First-principles data

Task: estimate the r2SCAN result for MoLaSbO$_{6}$ (Pnna).
Answer: calculated band gap 2.61 eV